First-principles data

GGA-PBEsol gives h-magnesium monoxide (space group No. 194) (under 4 GPa pressure) a lowest q = 0 optical phonon frequency ν_opt (minus sign if imaginary) of 292.0 cm^-1.
GGA-PBE predicts that SiTi (space group Fm-3m) (-1.5% biaxial strain in the (001) plane, other dimensions held) (remark: without LO-TO splitting) has a highest phonon wavenumber at q = 0 (without LO–TO splitting) of 421 cm^-1.